Computed values

Task: estimate the LDA result for the Si_Ge defect (site 1 of 5) in Ti4GaGe7 in C2, no. 5 (1 in 28).
Answer: DOS within ~0.4 eV of EF 0.299 states/eV per atom

Task: estimate the GGA-PBEsol result for Sc4Pd2CuGa in R-3m, no. 166.
Answer: DOS within ~0.4 eV of EF 0.712 states/eV per atom

Task: estimate the r²SCAN result for the Ir_Co defect in Nb3Co in Pm-3n, no. 223 (1 in 8).
Answer: DOS within ~0.4 eV of EF 0.911 states/eV per atom

Q: What does r2SCAN-L give for the Hf_Y defect (18-fold site) in YPd3AuB in P6/mmm, no. 191 (1 in 6)?
A: The DOS within ~0.4 eV of EF is 0.437 states/eV per atom.

Task: estimate the r2SCAN+D3(BJ) result for YZr5Ti6Ir6 in P-1 (far pair).
Answer: DOS within ~0.4 eV of EF 0.735 states/eV per atom

Q: What does GGA-PBEsol give for the neutral V_C defect (site 4 of 6) in TiHf4NbC6 in P3m1, no. 156 (48-atom cell)?
A: The DOS within ~0.4 eV of EF is 0.227 states/eV per atom.

Task: estimate the HSE result for the Co_Pd defect in Y4Pd2Ag in R-3m, no. 166 (1 in 8).
Answer: DOS within ~0.4 eV of EF 0.650 states/eV per atom

Task: estimate the HSEsol result for Al substituting for Ge (next to 2 Ge, 3 Si and 5 W) in W4MoGe5Si5 in P1 (1 in 10).
Answer: DOS within ~0.4 eV of EF 0.162 states/eV per atom

Q: What does r²SCAN give for Ga7Al7O12F2 in P-1, no. 2 (middle pair)?
A: The DOS within ~0.4 eV of EF is 0.091 states/eV per atom.

Task: estimate the optB86b-vdW result for the neutral V_In defect in Ti2Pd2InGa in P-6m2, no. 187 (36-atom cell).
Answer: DOS within ~0.4 eV of EF 0.720 states/eV per atom

Task: estimate the r²SCAN result for Ta4MoWO12 in C2/m (remark: doubtful).
Answer: DOS within ~0.4 eV of EF 0.241 states/eV per atom and spin polarization ratio near the Fermi energy 32.71 %

Q: What does GGA-PBEsol give for TiNi2Al in P63/mmc, no. 194?
A: The DOS within ~0.4 eV of EF is 0.684 states/eV per atom.